Au5Zn2Al2 [C2/m], (010) surface, 4.4 Å film / DFT-r2SCAN / D(E) averaged from about 0.2 eV below to about 0.2 eV above EF 0.280 states/eV per atom
orthorhombic Mg-Y compound MgY2 [Cmcm, orthorhombic], (001) slab, t_film = 8.1 Å / SG4 / D(E) averaged from about 0.2 eV below to about 0.2 eV above EF 1.581 states/eV per atom
hexagonal ordered Hf0.5Zr0.5As0.5P0.5 [P-6m2, hexagonal], (11-20) slab, t_film = 9.2 Å / DFT-r2SCAN / D(E) averaged from about 0.2 eV below to about 0.2 eV above EF 0.426 states/eV per atom
tetragonal hafnium tantalum carbide HfTaC2 [P4/nmm, tetragonal], (100) slab, t_film = 6.4 Å / DFT-r2SCAN / D(E) averaged from about 0.2 eV below to about 0.2 eV above EF 0.420 states/eV per atom
MgRuO4 [P21/c], (001) surface, 10.0 Å film / DFT-PBEsol / D(E) averaged from about 0.2 eV below to about 0.2 eV above EF 0.798 states/eV per atom
L12 CrPt3, (311) slab, t_film = 7.0 Å / vdW-DF-cx / D(E) averaged from about 0.2 eV below to about 0.2 eV above EF 1.246 states/eV per atom / electron spin polarization in an energy window around EF 45.33 % / largest on-site spin moment 3.148 Bohr magnetons
V9Cu [Cmmm], (010) surface, 7.9 Å film / DFT-PBEsol / D(E) averaged from about 0.2 eV below to about 0.2 eV above EF 1.347 states/eV per atom
tetragonal lanthanum palladium nickel germanide LaPdNiGe2 [P4/nmm, tetragonal], (100) slab, t_film = 6.3 Å / optB88-vdW / D(E) averaged from about 0.2 eV below to about 0.2 eV above EF 0.761 states/eV per atom
hexagonal Ta-Ni-Ga compound TaNiGa [P-62m, hexagonal], (10-10) slab, t_film = 21.7 Å / HISS / D(E) averaged from about 0.2 eV below to about 0.2 eV above EF 0.424 states/eV per atom
tetragonal Ir-Rh compound Ir2Rh [I4/mmm, tetragonal], (101) slab, t_film = 10.5 Å / vdW-DF3-opt2 / D(E) averaged from about 0.2 eV below to about 0.2 eV above EF 1.241 states/eV per atom
tetragonal scandium arsenide Sc2As [P4/nmm, tetragonal], (001) slab, t_film = 7.4 Å / vdW-DF-cx / D(E) averaged from about 0.2 eV below to about 0.2 eV above EF 0.984 states/eV per atom
tetragonal V-Cr-Zn compound V5Cr4Zn [P4/mmm, tetragonal], (110) slab, t_film = 8.2 Å / DFT-r2SCAN / D(E) averaged from about 0.2 eV below to about 0.2 eV above EF 0.905 states/eV per atom